{"formula": "Si0.5Ge0.5(100)-(2×1), with one H on each dimer atom, then modified (added HCl: 0.8 per nm²)", "case": "recoil ejection of H from the surface, kick along the outward normal to the H atom, which has 1 H-Ge bond to the surface and lies 0.41 Å below the highest atom, 1.22 nm² cell at 0 K", "xc": "r2SCAN meta-GGA", "remark": "on a coarse k-mesh that may miss the band edges", "calculated Eg (slab, before recoil) [eV]": 1.75}